DFT results

Crystal & Symmetry & System & Theory & Result \\
\hline
bismuth indium sulfide BiInS$_3$ & P2$_1$/m, #11 & - & AMSET without the carriers' screening of phonons (r2SCAN's bands fitted to HSE06's, with spin-orbit coupling) & fraction of electron scattering due to polar phonons in the pure crystal at 600 K 98 %; AMSET n-type PF_best/PF_worst at 600 K and the optimal doping for the best axis 12.5; peak n-type thermoelectric power factor S²σ at 600 K along the most favorable axis, from AMSET 6.3 μW/(cm K²); σ (AMSET, n$_e$ = 10¹⁹ cm⁻³, T = 600 K) 26 S/cm; AMSET carrier mobility at an n-type doping level of 10¹⁹ cm⁻³ and T = 600 K 16 cm2/V·s \\
Sc$_2$TeS$_2$ & Immm, #71 & - & AMSET without the carriers' screening of phonons (r2SCAN's bands fitted to HSE06's, with spin-orbit coupling) & fraction of electron scattering due to polar phonons in the pure crystal at 600 K 96 %; AMSET n-type PF_best/PF_worst at 600 K and the optimal doping for the best axis 2.2; peak n-type thermoelectric power factor S²σ at 600 K along the most favorable axis, from AMSET 20.1 μW/(cm K²); σ (AMSET, n$_e$ = 10¹⁹ cm⁻³, T = 600 K) 24 S/cm; AMSET carrier mobility at an n-type doping level of 10¹⁹ cm⁻³ and T = 600 K 15 cm2/V·s \\
pyrite-type CdSe$_2$ & - & - & AMSET without the carriers' screening of phonons (r2SCAN's bands fitted to HSE06's, with spin-orbit coupling) & fraction of electron scattering due to polar phonons in the pure crystal at 600 K 95 %; AMSET n-type PF_best/PF_worst at 600 K and the optimal doping for the best axis 1.0; peak n-type thermoelectric power factor S²σ at 600 K along the most favorable axis, from AMSET 17.7 μW/(cm K²); σ (AMSET, n$_e$ = 10¹⁹ cm⁻³, T = 600 K) 20 S/cm; AMSET carrier mobility at an n-type doping level of 10¹⁹ cm⁻³ and T = 600 K 12 cm2/V·s \\
zinc(II) sulfide & P6$_2$22, #180 & - & AMSET without the carriers' screening of phonons (r2SCAN's bands fitted to HSE06's, with spin-orbit coupling) & fraction of electron scattering due to polar phonons in the pure crystal at 600 K 97 %; AMSET n-type PF_best/PF_worst at 600 K and the optimal doping for the best axis 1.0; peak n-type thermoelectric power factor S²σ at 600 K along the most favorable axis, from AMSET 3.6 μW/(cm K²); σ (AMSET, n$_e$ = 10¹⁹ cm⁻³, T = 600 K) 101 S/cm; AMSET carrier mobility at an n-type doping level of 10¹⁹ cm⁻³ and T = 600 K 63 cm2/V·s \\
MgCu$_2$GeSe$_4$ & I$\bar{4}$2m, #121 & - & AMSET without the carriers' screening of phonons (r2SCAN's bands fitted to HSE06's, with spin-orbit coupling) & fraction of electron scattering due to polar phonons in the pure crystal at 600 K 92 %; AMSET n-type PF_best/PF_worst at 600 K and the optimal doping for the best axis 1.1; peak n-type thermoelectric power factor S²σ at 600 K along the most favorable axis, from AMSET 8.5 μW/(cm K²); σ (AMSET, n$_e$ = 10¹⁹ cm⁻³, T = 600 K) 283 S/cm; AMSET carrier mobility at an n-type doping level of 10¹⁹ cm⁻³ and T = 600 K 176 cm2/V·s \\
HgAg$_2$GeS$_4$ & Pc, #7 & - & AMSET without the carriers' screening of phonons (r2SCAN's bands fitted to HSE06's, with spin-orbit coupling) & fraction of electron scattering due to polar phonons in the pure crystal at 600 K 96 %; AMSET n-type PF_best/PF_worst at 600 K and the optimal doping for the best axis 1.2; peak n-type thermoelectric power factor S²σ at 600 K along the most favorable axis, from AMSET 3.5 μW/(cm K²); σ (AMSET, n$_e$ = 10¹⁹ cm⁻³, T = 600 K) 96 S/cm; AMSET carrier mobility at an n-type doping level of 10¹⁹ cm⁻³ and T = 600 K 60 cm2/V·s \\
Ca3PbSe4 & Pm-3m & - & AMSET without the carriers' screening of phonons (r2SCAN's bands fitted to HSE06's, with spin-orbit coupling) & fraction of electron scattering due to polar phonons in the pure crystal at 600 K 99 %; AMSET n-type PF_best/PF_worst at 600 K and the optimal doping for the best axis 1.0; peak n-type thermoelectric power factor S²σ at 600 K along the most favorable axis, from AMSET 1.8 μW/(cm K²); σ (AMSET, n$_e$ = 10¹⁹ cm⁻³, T = 600 K) 167 S/cm; AMSET carrier mobility at an n-type doping level of 10¹⁹ cm⁻³ and T = 600 K 104 cm2/V·s \\
AgZn2AlSe4 & I-42m & - & AMSET without the carriers' screening of phonons (r2SCAN's bands fitted to HSE06's, with spin-orbit coupling) & fraction of electron scattering due to polar phonons in the pure crystal at 600 K 96 %; AMSET n-type PF_best/PF_worst at 600 K and the optimal doping for the best axis 1.0; peak n-type thermoelectric power factor S²σ at 600 K along the most favorable axis, from AMSET 4.5 μW/(cm K²); σ (AMSET, n$_e$ = 10¹⁹ cm⁻³, T = 600 K) 160 S/cm; AMSET carrier mobility at an n-type doping level of 10¹⁹ cm⁻³ and T = 600 K 100 cm2/V·s \\
calcium tin fluoride Ca$_3$SnF$_2$ & Cmcm, #63 & - & AMSET without the carriers' screening of phonons (r2SCAN's bands fitted to HSE06's, with spin-orbit coupling) & fraction of electron scattering due to polar phonons in the pure crystal at 600 K 98 %; AMSET n-type PF_best/PF_worst at 600 K and the optimal doping for the best axis 31.7; peak n-type thermoelectric power factor S²σ at 600 K along the most favorable axis, from AMSET 27.9 μW/(cm K²); σ (AMSET, n$_e$ = 10¹⁹ cm⁻³, T = 600 K) 18 S/cm; AMSET carrier mobility at an n-type doping level of 10¹⁹ cm⁻³ and T = 600 K 11 cm2/V·s \\
lithium silver gallium sulfide LiAgGa$_2$S$_4$ & I$\bar{4}$, #82 & - & AMSET without the carriers' screening of phonons (r2SCAN's bands fitted to HSE06's, with spin-orbit coupling) & fraction of electron scattering due to polar phonons in the pure crystal at 600 K 95 %; AMSET n-type PF_best/PF_worst at 600 K and the optimal doping for the best axis 1.0; peak n-type thermoelectric power factor S²σ at 600 K along the most favorable axis, from AMSET 3.6 μW/(cm K²); σ (AMSET, n$_e$ = 10¹⁹ cm⁻³, T = 600 K) 67 S/cm; AMSET carrier mobility at an n-type doping level of 10¹⁹ cm⁻³ and T = 600 K 42 cm2/V·s \\
Al2GeS & I-42d & - & AMSET without the carriers' screening of phonons (r2SCAN's bands fitted to HSE06's, with spin-orbit coupling) & fraction of electron scattering due to polar phonons in the pure crystal at 600 K 96 %; AMSET n-type PF_best/PF_worst at 600 K and the optimal doping for the best axis 1.2; peak n-type thermoelectric power factor S²σ at 600 K along the most favorable axis, from AMSET 19.8 μW/(cm K²); σ (AMSET, n$_e$ = 10¹⁹ cm⁻³, T = 600 K) 87 S/cm; AMSET carrier mobility at an n-type doping level of 10¹⁹ cm⁻³ and T = 600 K 54 cm2/V·s \\
InSe2 & P21/c & - & AMSET without the carriers' screening of phonons (r2SCAN's bands fitted to HSE06's, with spin-orbit coupling) & fraction of electron scattering due to polar phonons in the pure crystal at 600 K 95 %; AMSET n-type PF_best/PF_worst at 600 K and the optimal doping for the best axis 2.6; peak n-type thermoelectric power factor S²σ at 600 K along the most favorable axis, from AMSET 14.4 μW/(cm K²); σ (AMSET, n$_e$ = 10¹⁹ cm⁻³, T = 600 K) 104 S/cm; AMSET carrier mobility at an n-type doping level of 10¹⁹ cm⁻³ and T = 600 K 65 cm2/V·s \\
La3Cu3Bi4 & I-43d & - & AMSET without the carriers' screening of phonons (r2SCAN's bands fitted to HSE06's, with spin-orbit coupling) & fraction of electron scattering due to polar phonons in the pure crystal at 600 K 98 %; AMSET n-type PF_best/PF_worst at 600 K and the optimal doping for the best axis 1.0; peak n-type thermoelectric power factor S²σ at 600 K along the most favorable axis, from AMSET 42.0 μW/(cm K²); σ (AMSET, n$_e$ = 10¹⁹ cm⁻³, T = 600 K) 374 S/cm; AMSET carrier mobility at an n-type doping level of 10¹⁹ cm⁻³ and T = 600 K 199 cm2/V·s \\
HfSnO4 & Cmmm & - & AMSET without the carriers' screening of phonons (r2SCAN's bands fitted to HSE06's, with spin-orbit coupling) & fraction of electron scattering due to polar phonons in the pure crystal at 600 K 99 %; AMSET n-type PF_best/PF_worst at 600 K and the optimal doping for the best axis 1.6; peak n-type thermoelectric power factor S²σ at 600 K along the most favorable axis, from AMSET 2.1 μW/(cm K²); σ (AMSET, n$_e$ = 10¹⁹ cm⁻³, T = 600 K) 31 S/cm; AMSET carrier mobility at an n-type doping level of 10¹⁹ cm⁻³ and T = 600 K 19 cm2/V·s \\
BiNaGeTe$_3$ & P3m1, #156 & - & AMSET without the carriers' screening of phonons (r2SCAN's bands fitted to HSE06's, with spin-orbit coupling) & fraction of electron scattering due to polar phonons in the pure crystal at 600 K 94 %; AMSET n-type PF_best/PF_worst at 600 K and the optimal doping for the best axis 34.8; peak n-type thermoelectric power factor S²σ at 600 K along the most favorable axis, from AMSET 10.4 μW/(cm K²); σ (AMSET, n$_e$ = 10¹⁹ cm⁻³, T = 600 K) 56 S/cm; AMSET carrier mobility at an n-type doping level of 10¹⁹ cm⁻³ and T = 600 K 33 cm2/V·s \\
BaSe$_2$S & P$\bar{4}$2$_1$m, #113 & - & AMSET without the carriers' screening of phonons (r2SCAN's bands fitted to HSE06's, with spin-orbit coupling) & fraction of electron scattering due to polar phonons in the pure crystal at 600 K 98 %; AMSET n-type PF_best/PF_worst at 600 K and the optimal doping for the best axis 1.6; peak n-type thermoelectric power factor S²σ at 600 K along the most favorable axis, from AMSET 4.8 μW/(cm K²); σ (AMSET, n$_e$ = 10¹⁹ cm⁻³, T = 600 K) 15 S/cm; AMSET carrier mobility at an n-type doping level of 10¹⁹ cm⁻³ and T = 600 K 9 cm2/V·s \\
sodium silver antimonide Na$_2$AgSb & Cmcm, #63 & - & AMSET without the carriers' screening of phonons (r2SCAN's bands fitted to HSE06's, with spin-orbit coupling) & fraction of electron scattering due to polar phonons in the pure crystal at 600 K 95 %; AMSET n-type PF_best/PF_worst at 600 K and the optimal doping for the best axis 2.9; peak n-type thermoelectric power factor S²σ at 600 K along the most favorable axis, from AMSET 29.9 μW/(cm K²); σ (AMSET, n$_e$ = 10¹⁹ cm⁻³, T = 600 K) 50 S/cm; AMSET carrier mobility at an n-type doping level of 10¹⁹ cm⁻³ and T = 600 K 31 cm2/V·s \\
In$_2$ZnGeN$_4$ & I$\bar{4}$2m, #121 & - & AMSET without the carriers' screening of phonons (r2SCAN's bands fitted to HSE06's, with spin-orbit coupling) & fraction of electron scattering due to polar phonons in the pure crystal at 600 K 95 %; AMSET n-type PF_best/PF_worst at 600 K and the optimal doping for the best axis 1.1; peak n-type thermoelectric power factor S²σ at 600 K along the most favorable axis, from AMSET 4.8 μW/(cm K²); σ (AMSET, n$_e$ = 10¹⁹ cm⁻³, T = 600 K) 239 S/cm; AMSET carrier mobility at an n-type doping level of 10¹⁹ cm⁻³ and T = 600 K 149 cm2/V·s \\
In$_2$Ba$_4$Te$_2$Se$_5$ & P4/mbm, #127 & - & AMSET without the carriers' screening of phonons (r2SCAN's bands fitted to HSE06's, with spin-orbit coupling) & fraction of electron scattering due to polar phonons in the pure crystal at 600 K 94 %; AMSET n-type PF_best/PF_worst at 600 K and the optimal doping for the best axis 4.0; peak n-type thermoelectric power factor S²σ at 600 K along the most favorable axis, from AMSET 4.4 μW/(cm K²); σ (AMSET, n$_e$ = 10¹⁹ cm⁻³, T = 600 K) 1 S/cm; AMSET carrier mobility at an n-type doping level of 10¹⁹ cm⁻³ and T = 600 K 1 cm2/V·s \\
Ag2ZnGeTe4 & I-4 & temperature: 600, carriers: electrons, doping: 19 & r2SCAN & fraction of electron scattering due to polar phonons in the pure crystal at 600 K 85 %; Fröhlich scattering rate for electrons in the pristine material at 600 K 28.7 per ps; electron deformation potential 4.9 eV; ion-clamped dielectric constant passed to AMSET 11.8; ε$_{static}$ as supplied to AMSET 13.9 \\
zinc indium tin phosphide ZnIn$_2$SnP$_4$ & I$\bar{4}$2m, #121 & - & AMSET without the carriers' screening of phonons (r2SCAN's bands fitted to HSE06's, with spin-orbit coupling) & fraction of electron scattering due to polar phonons in the pure crystal at 600 K 94 %; AMSET n-type PF_best/PF_worst at 600 K and the optimal doping for the best axis 1.3; peak n-type thermoelectric power factor S²σ at 600 K along the most favorable axis, from AMSET 11.0 μW/(cm K²); σ (AMSET, n$_e$ = 10¹⁹ cm⁻³, T = 600 K) 487 S/cm; AMSET carrier mobility at an n-type doping level of 10¹⁹ cm⁻³ and T = 600 K 304 cm2/V·s \\
GaMg$_2$PN$_4$ & Pmn2$_1$, #31 & - & AMSET without the carriers' screening of phonons (r2SCAN's bands fitted to HSE06's, with spin-orbit coupling) & fraction of electron scattering due to polar phonons in the pure crystal at 600 K 87 %; AMSET n-type PF_best/PF_worst at 600 K and the optimal doping for the best axis 2.0; peak n-type thermoelectric power factor S²σ at 600 K along the most favorable axis, from AMSET 3.9 μW/(cm K²); σ (AMSET, n$_e$ = 10¹⁹ cm⁻³, T = 600 K) 56 S/cm; AMSET carrier mobility at an n-type doping level of 10¹⁹ cm⁻³ and T = 600 K 35 cm2/V·s \\
Cd$_4$Se$_3$S & Pmn2$_1$, #31 & - & AMSET without the carriers' screening of phonons (r2SCAN's bands fitted to HSE06's, with spin-orbit coupling) & fraction of electron scattering due to polar phonons in the pure crystal at 600 K 96 %; AMSET n-type PF_best/PF_worst at 600 K and the optimal doping for the best axis 1.1; peak n-type thermoelectric power factor S²σ at 600 K along the most favorable axis, from AMSET 3.8 μW/(cm K²); σ (AMSET, n$_e$ = 10¹⁹ cm⁻³, T = 600 K) 157 S/cm; AMSET carrier mobility at an n-type doping level of 10¹⁹ cm⁻³ and T = 600 K 98 cm2/V·s \\
strontium tin sulfide SrSn$_3$S$_4$ & Pm, #6 & - & AMSET without the carriers' screening of phonons (r2SCAN's bands fitted to HSE06's, with spin-orbit coupling) & fraction of electron scattering due to polar phonons in the pure crystal at 600 K 96 %; AMSET n-type PF_best/PF_worst at 600 K and the optimal doping for the best axis 3.7; peak n-type thermoelectric power factor S²σ at 600 K along the most favorable axis, from AMSET 19.4 μW/(cm K²); σ (AMSET, n$_e$ = 10¹⁹ cm⁻³, T = 600 K) 50 S/cm; AMSET carrier mobility at an n-type doping level of 10¹⁹ cm⁻³ and T = 600 K 31 cm2/V·s \\